Computed values

1. NaTlIn$_2$I$_4$ in P2/m, no. 10: r2SCAN+rVV10 shortest Na–I distance 3.28 Å, shortest In–I distance 3.39 Å, shortest Tl–I distance 3.42 Å